DFT results

crystal & space group & method & remark & formation energy [eV atom⁻¹] \\
\hline
FePtP6 & C2/m & PET-OMat-S (machine-learned potential) & - & -0.52 \\
Pb3MgS4 & Pmm2 & MS0 & doubtful: it includes the strain energy of another functional's geometry & -0.70 \\
NiCoSn8 & C222 & DFT (PBEsol) & - & -0.14 \\
MgLuNi4 & F-43m & HSE06 hybrid DFT & doubtful: it includes the strain energy of another functional's geometry & -0.34 \\
Y4SSe5 & C2/m & HSE06 hybrid DFT & doubtful: it includes the strain energy of another functional's geometry & -2.11 \\
CdHg2S2Se & R3m & PBEsol+D3(BJ) & doubtful: it includes the strain energy of another functional's geometry & -0.30 \\
WCo2Pt & P4/mmm & r2SCAN meta-GGA & - & 0.06 \\
IrPt2Al4 & C2/m & SOGGA & doubtful: it includes the strain energy of another functional's geometry & -0.64 \\
Ta4Nb5 & I4/mmm & SG4 & - & 0.00 \\
Hf3TiSe7Te & P3m1 & r2SCAN meta-GGA & doubtful: it includes the strain energy of another functional's geometry & -1.44 \\
MgSnSeTe & P3m1 & r²SCAN+rVV10 & - & -0.60 \\
Sn2Pb2HgTe5 & Cm & DFT-LDA & doubtful: it includes the strain energy of another functional's geometry & -0.28 \\
Y6CdIn5 & Cmmm & DFT (PBEsol) & - & -0.54 \\
MnFeSi2 & Fm-3m & RPA@PBEsol & doubtful: it includes the strain energy of another functional's geometry & -0.25 \\
Ba4SrO5 & I4/m & HSE06 hybrid DFT & - & -2.58 \\
InGa5P2Sb4 & P3m1 & HSE06 hybrid DFT & doubtful: it includes the strain energy of another functional's geometry & -0.22 \\
Fe7Co2 & P-3m1 & SevenNet-l3i5 (machine-learned potential) & - & -0.07 \\
Y2Fe8SiGe & Immm & r2SCAN meta-GGA & - & -0.22 \\
CrFeH & Pmma & DFT (PBEsol) & - & -0.08 \\
YIn2AlP4 & I4/mmm & SCAN+rVV10 & doubtful: it includes the strain energy of another functional's geometry & -0.50 \\
Pb3SeTe2 & P-3m1 & PET-OMAD-S (machine-learned potential) & - & -0.42 \\
ZrTeBrI & R3m & rVV10 & - & -0.74 \\
La2Bi2In2O & I4/mmm & optB86b-vdW & - & -0.74 \\
Ti3NiS6 & R-3 & MACE-MPA-0 (machine-learned potential) & - & -1.20 \\